Crystal & Space group & Method & Result \\
\hline
HfTiAu intermetallic & P4/nmm & r2SCAN & magnetic moment per atom 0.00 μ_B/atom \\
BaFe8As4 & I4/m & r2SCAN & Ba 5d projected DOS at the Fermi level (states/eV per Ba atom) 0.25; Fe 3d projected DOS at the Fermi level (states/eV per Fe atom) 0.46; As 4s projected DOS at the Fermi level (states/eV per As atom) 0.015; As 4p projected DOS at the Fermi level (states/eV per As atom) 0.31 \\